Task: estimate the DD-PBE0 on HSE06 geometries result for a boron–fluorine defect pair (B(Ga)–F(i)) in hexagonal gallium(III) nitride (charge 0, spin 1/2, about Cs symmetry, nucleus: Ga with 4 N at 1.90 to 1.94 Å, 1.9 Å from the atom with the most spin, mean of 2 alike).
Answer: e²qQ/h for ⁶⁹Ga -21.4 MHz and spin-up minus spin-down electron count in the atom's Voronoi cell -0.004 electrons

Task: estimate the DD-PBE0 on HSE06 geometries result for a hafnium–lithium defect pair (Hf(Ga)–Li(Ga)) in β-gallium(III) oxide (charge 0, spin 1/2, on the Ga site with 6 O at a mean 2.00 Å and the Ga site with 6 O at a mean 2.00 Å, about C1 symmetry, nucleus: Ga with 4 O at 1.81 to 1.90 Å, 1.9 Å from the atom with the most spin).
Answer: e²qQ/h for ⁶⁹Ga 24.2 MHz and spin-up minus spin-down electron count in the atom's Voronoi cell -0.005 electrons